Computed values

PBEsol0+SOC gives ordered MgAs₀.₅P₃.₅ (P1) (-1% biaxial strain parallel to (001)) a calculated band gap of 1.57 eV.